First-principles data

Task: estimate the GGA-PBEsol result for Sb_5/Si(100)-p(2×2), clean, asymmetric dimers (lowest form found, unreacted with the surface) (remark: the same calculation in r2SCAN+rVV10 missed its lab check).
Answer: energy released per atom on forming the adsorbed cluster from free gas-phase atoms (positive if exothermic) 3.56 eV and binding energy relative to separate adsorbed clusters of 3 and 2 atoms (positive if bound) -0.61 eV